Computed values

Formula; Space group; Case; Functional; Remark; Result
Pd₃In; No. 221; -; r2SCAN-L; -; "density of states within about 0.2 eV of the Fermi level 0.795 states/eV per atom; mean Fermi velocity 3.471 10⁵ m/s"
FeRu₃; No. 139; -; r2SCAN+rVV10; not the ground state; "density of states within about 0.2 eV of the Fermi level 1.127 states/eV per atom; mean Fermi velocity 3.783 10⁵ m/s; spin polarisation near the Fermi level 19.30 %; largest spin moment on one atom 2.791 μB"
TaW3Cu2; Cmmm; -; HSE06; -; "density of states within about 0.2 eV of the Fermi level 0.549 states/eV per atom; shear modulus (Hill average) 77.20 GPa; Young's modulus (Hill average) 207.4 GPa; Poisson's ratio (Hill average) 0.343; longitudinal speed of sound in a polycrystal 4.523 km/s; transverse speed of sound in a polycrystal 2.209 km/s"
TaW₄Co₄; No. 139; -; PBEsol; -; density of states within about 0.2 eV of the Fermi level 1.324 states/eV per atom
IrPtGe₂Si₂; No. 166; using the IrNiGe₂Si₂ cell parameters; r2SCAN; -; density of states within about 0.2 eV of the Fermi level 0.188 states/eV per atom
Ba₂HfNbO₆; No. 225; -; r2SCAN; -; density of states within about 0.2 eV of the Fermi level 0.237 states/eV per atom
rocksalt TaC; No. 225; -3.6% (111) biaxial strain; LAK; -; "density of states within about 0.2 eV of the Fermi level 0.279 states/eV per atom; mean Fermi velocity 10.61 10⁵ m/s; energy relative to the unstrained cell 66.14 meV/atom; mean in-plane stress, positive in tension -27.01 GPa"
CaRhH6; R-3m; -; HSE06; -; density of states within about 0.2 eV of the Fermi level 0.109 states/eV per atom